Computed values

Ni3AlZn2Ga (C2/m), -1.6% biaxial strain in the (010) plane by DFT (r2SCAN) => V/N 12.7 Å³/atom
Sc4WMn5 (P4/mmm) by PET-OMat-S (machine-learned potential) => VRH shear modulus G 50.23 GPa, VRH Young's modulus 123.3 GPa, elastic constant C11 209.5 GPa, elastic constant C12 72.10 GPa, elastic constant C13 51.85 GPa, elastic constant C33 59.44 GPa
RbCrVCl6 (#163), (0001)-plane biaxial strain: +0.5% by hybrid DFT (HSE06) => theoretical E_g 2.05 eV
stibnite (antimony sulfide), (100)-plane biaxial strain: +1.5% by HSE06+D3(BJ) => theoretical E_g 1.84 eV; vs observed: unstrained Sb2S3 (Pnma): band gap 1.7 eV (0 K)
MnP-type PdSn, uniaxial [100] strain of -0.75% by DFT (r2SCAN) => maximum first-shell bond length around tin 2.821 Å, mean lateral strain ε_lat 0.339 %
Pd2Ni2GeSi (#99) by DFT (r2SCAN) => V/N 13.0 Å³/atom
Mn4FeNi3 (Pmmm), -1% uniaxial strain along [010] by DFT-PBEsol => maximum first-shell bond length around nickel 2.937 Å, mean lateral strain ε_lat 0.326 %
ScAuTe2 (#166) by HISS => V/N 26.4 Å³/atom